Computed values

r2SCANh run on Rb6MnInO6 in P21 finished: atomic volume = 21.2 Å^3/atom
r2SCAN+rVV10 run on Sc₂BiTe in P-6m2, No. 187 finished: atomic volume = 26.4 Å^3/atom